DFT results

With vdW-DF2, we obtain for ZrCl₄ on the bare nickel (111) surface (adsorbed as the whole molecule, 1.20 per square nanometre) (remark: the same calculation in r2SCAN+rVV10 missed its lab check) a binding energy to the surface (negative if bound) of -0.84 eV.
Calculations on the reaction RuH(PF3)3* → RuH(PF3)2* + PF3* on Ru/Si-terminated CsCl-type RuSi(110) with r²SCAN+rVV10//rev-vdW-DF2 (remark: the same calculation in rev-vdW-DF2 missed its lab check) yield a reaction barrier measured from the adsorbed reactant of 0.99 eV.
With ωB97M-V/SMD//B3LYP-D4, we obtain for the third TS of NH₂O⁻-induced Si–N bond scission in aqueous Si(NHSiH₃)₃-NH₂ (a molecular model of silicon nitride) (3 further explicit waters, etchant at 1 mol/L, associative path; at this point: Si-O forms) a Si–N(leaving group) Wiberg bond index of 0.40, an IAO partial charge of the central Si of 1.70 e, an IAO partial charge of the leaving nitrogen atom of -0.74 e and a Wiberg bond index (WBI) for the incipient Si–O bond of 0.11.
With ωB97M-V//r²SCAN+rVV10, we obtain for bis(tert-butylimido)bis(dimethylamido)molybdenum adsorbed on amorphous SiO₂ with 4.1 OH/nm² (simulation cell cross-section 1.45 nm²) (remark: not checked against measurements; one patch of a glass that a learned potential made; the slab has a lower form) an adsorption energy of the intact molecule, negative when bound of -1.30 eV.
Calculations on one NH3 molecule in amorphous SiO2 with one OH group to six Si (modelled as Si36O75H6) (at one cell's lowest site, centred 2.26 Å from the nearest atom of the undisturbed glass, closest contact N to H 1.55 Å) with rev-vdW-DF2 on r²SCAN+rVV10 geometries (remark: not checked against measurements; the glass is a bond-switching model) yield a dissolution energy (referenced to the free gas, negative if favorable) of -0.91 eV.
Calculations on an O atom (bonded to 3 In; 2.64 Å from the defect) at an O vacancy holding two H (charge 0; as two H on metals; the missing O was bonded to 3 In; nearest metals In at 2.0 Å, In at 2.2 Å, In at 2.5 Å, Zn at 2.6 Å and In at 3.6 Å) in In-Ga-Zn oxide (amorphous, 3:1:1 metal atomic ratio) with DFT (r2SCAN) (remark: not checked against measurements; a learned potential made the glass; with the core hole its sign may differ) yield an initial-state O 1s core-level shift (CLS) from the mean O binding energy in the defect-free film of -0.34 eV and an initial-state O 1s core-level binding energy shift relative to the same atom in the defect-free structure of -0.06 eV.
With ωB97M-V//r²SCAN+rVV10, we obtain for BF₃ adsorbed at the bare (1̄11) face of monoclinic HfO₂ (adsorbed as the whole molecule, 0.76 per square nanometre) (remark: not checked against measurements) a binding energy to the surface (negative if bound) of -2.62 eV.
With ωB97M-V/SMD//B3LYP-D4 with no outer waters, we obtain for [Cu(NCS)(H₂O)₅]+ (solvent: water) (octahedral, doublet, ligand bound by 1 N; ligand, in any protonation state: thiocyanate) an intrinsic atomic orbital (IAO) charge of the Cu atom of 1.46 e, a sum of IAO partial charges over the atoms of the NCS ligand of -0.82 e, an average intrinsic atomic orbital (IAO) charge per coordinated water molecule of 0.07 e, a q_IAO(most positive H) of 0.441 e and a spin population at the Cu center of 0.80.
With transition-state theory on r²SCAN+rVV10, we obtain for the reaction HfCp(NMe2)3 → C11H22HfN3* + H* (by C-H scission; HfCp(NMe2)3 = (cyclopentadienyl)tris(dimethylamido)hafnium) at a full inhibitor layer of N,N-dimethylaniline (bound by PhNMe2 → C8H10N* + ½ H2; 1.9 per nm²), less one molecule per cell, on Ru (0001), bare (1.57 nm² surface unit cell, gas-phase pressure of 10 Pa) (remark: not checked against measurements; assumes that the H is carried off; with estimated vibrations) a log10 of the net rate per site in s⁻¹ at 150 °C, ignoring competing reactions of 4.1, a log10 of the net rate per site in s⁻¹ at 250 °C, ignoring competing reactions of 4.1 and a log10 of the net rate per site in s⁻¹ at 350 °C, ignoring competing reactions of 4.0.
Calculations on the bond scission of adsorbed SiH₃I that gives SiH₃* and I* on copper (111) with harmonic transition-state theory on RPBE//rev-vdW-DF2 yield a log10(k_rev/s⁻¹) at 300 °C, per site at unit coverages of 2.9 and a log10 of the reaction probability per gas-surface collision at 300 °C of -7.6.
Calculations on a free-standing (-111) film of 8 cation layers cut from monoclinic (P21/c) ZrO2 (with 4 H2O taken up on each face per 44 Å² cell) with one-shot HSE06 on r²SCAN+rVV10 orbitals and geometries (remark: the same calculation in r2SCAN+rVV10 missed its lab check) yield a surface energy σ (mean of both faces, relative to the crystal and free H2O at 0 K) of -0.30 J m-2 and an energy of adsorption on the initially bare film, per H₂O (negative when energetically favoured) of -0.929 eV.
Calculations on wurtzite AlN with 33.3% Lu on the cation sublattice (zero stress, one Al₃₂Lu₁₆N₄₈ special quasirandom structure (SQS), single-domain) with DFT (r2SCAN) (remark: not checked against measurements) yield an elastic tensor component C11 of 283 GPa, an elastic tensor component C12 of 135 GPa, an elastic tensor component C13 of 125 GPa, an elastic tensor component C33 of 229 GPa and an elastic tensor component C44 of 89 GPa.
Calculations on an O atom (neighbours Zn at 1.87 Å (which has 4 O), Zn at 1.96 Å (4 O), In at 2.10 Å (5 O); H at 2.27 Å; 2.27 Å from the defect) at interstitial H (charge 0; as H on metal; nearest metals Zn at 1.8 Å, Zn at 1.8 Å, In at 2.1 Å, Zn at 2.9 Å and In at 3.5 Å) in amorphous In-Ga-Zn oxide (In:Ga:Zn = 5:1:6) with LAK on r²SCAN geometries (remark: a learned potential made the glass; the structure isn't a minimum in HSE06; this form is never the stable one in HSE06) yield an atomic s spin population ρ_s in the PAW sphere of 0.004 electrons and a n_p↑ − n_p↓ within the atomic PAW sphere of 0.127 electrons.
With PBE0-D3(BJ)//ωB97X-D3(BJ), we obtain for dissociative electron attachment to gas-phase FeCl₂(CO)₃ yielding Cl⁻ and FeCl(CO)₃ (remark: not checked against measurements; a ground state's spin is unsure) a 0 K thermochemical threshold energy of -0.80 eV.
With r²SCAN+rVV10, we obtain for the band of the Si-Ge stretch of GeH3 bonded to Si (mixed with the motion of the slab's own bonds; one mode per cell) at the reacting site after the step GeH4(g) → GeH3* + H* (at the two atoms of one dimer (bare Si and bare Si)) on clean Si0.75Ge0.25(001)-2×1 (2.4 nm² cell) (remark: not checked against measurements; this method's intensities are noisy on Si and Ge, and weak ones by twofold or more; the product may have lower forms) an IR band intensity per simulation cell (electric field along the surface normal) of 0.0 km/mol.
Calculations on C11b MoSi₂ (112)[11̄0] symmetric tilt grain boundary containing interstitial N (most favorable segregation site, 1 solute per 0.82 nm²) with DFT (r2SCAN) yield a d_min(N-Si) at the N solute of 1.71 Å, a d_min(N-Mo) at the N solute of 2.31 Å, a Bader partial charge of the N impurity atom of -2.34 e and a N solute Voronoi volume of 10.5 Å^3.
With vdW-DF2, we obtain for SiMe2(NMe2)2 adsorbed on bare Ti(0001) (adsorbed as the whole molecule, 0.84 per square nanometre) (remark: at best metastable, as a reacted form is lower in r2SCAN+rVV10) a closest bonding distance of adsorbate N to surface Ti of 2.43 Å.
Calculations on Ru(EtCp)2 adsorbed on bare InP(110) (adsorbed as the whole molecule, 0.68 per square nanometre) with RPBE-D3//r²SCAN+rVV10 (remark: the same calculation in r2SCAN+rVV10 missed its lab check) yield a binding energy to the surface (negative if bound) of -0.73 eV.
Calculations on an O vacancy with added F near the interface of amorphous Al2O3 on amorphous InGaZn4O7 (1.9 Å into the amorphous Al2O3 from interface 1) with DFT (r2SCAN) (remark: one site in one model; a lower structure may be missing; not checked against measurements) yield an E_b (positive if bound) vs. interstitial F 3.7 Å into amorphous Al₂O₃, E_F at the valence band maximum of amorphous InGaZn₄O₇ of 1.53 eV, a F binding energy relative to interstitial F 3.7 Å into a-Al₂O₃, positive if bound, E_F at midgap of a-InGaZn₄O₇ of 1.53 eV and a F binding energy relative to interstitial F 3.7 Å into a-Al₂O₃, positive if bound, E_F at the CBM of a-InGaZn₄O₇ of 1.53 eV.
With r²SCAN+rVV10, we obtain for layered hexagonal (held flat) Al0.75Sc0.25N with Be on 12.5% of the cation sites and compensating vacancies on 4.17% of the N sites (stress-free, one quasi-random Al30Sc12Be6N46 cell) (remark: not checked against measurements) a total energy difference with respect to the wurtzite phase of 98.7 meV per formula unit.
With PBE0-D3(BJ) on r²SCAN+rVV10 geometries, we obtain for one Xe atom in BPSG dielectric containing three boron and two phosphorus atoms per 14 silicon atoms (represented by Si₂₈B₆P₄O₇₅) (lowest-energy interstitial site of one cell, centre 3.08 Å from the nearest pristine host atom, shortest contact with the host Xe···O 3.29 Å) (remark: not checked against measurements; the glass is a bond-switching model) a dissolution energy (referenced to the free gas, negative if favorable) of -0.12 eV.
With RPBE//rev-vdW-DF2, we obtain for the surface reaction AlH(CH₃)₂Br(ads) + TaBr₄(ads) → Ta(CH₃)Br₄(ads) + AlH(CH₃)Br(ads) on Al-terminated Al₃Ta(110) (remark: this method puts whole depositions too far uphill) a reaction energy for separately adsorbed reactants and products of 0.74 eV.
Calculations on the loss of H⁺ from [Cd(HO₂)(H₂O)₅]⁺ to give [Cd(H₂O₂)(OH)₂(H₂O)₃] in water (ligand, in any protonation state: peroxide) with PBE0-D3(BJ)/SMD//B3LYP-D4 with 12 explicit outer waters (remark: the same calculation in ωB97M-V/SMD missed its lab check; the method's mean absolute error on like measurements is 2.2 log units; a species often fell apart among outer waters) yield a −log₁₀ K_a (T = 25 °C) of 7.5.
With ωB97M-V/C-PCM//B3LYP-D4, we obtain for aqueous-phase rupture of the Si–O linkage in Si(OH)F₂-OSiH₃, a cluster mimicking SiO₂, by OH⁻ in the presence of N(CH₃)₄⁺ (explicit solvation by 3 extra waters, 1 molar etchant in preassociated form, associative channel) (remark: this method missed its lab check; the change with temperature is unreliable) a common logarithm of the transition-state theory (TST) rate per bond per second with 1 molar pre-associated etchant at 80 °C of 4.0.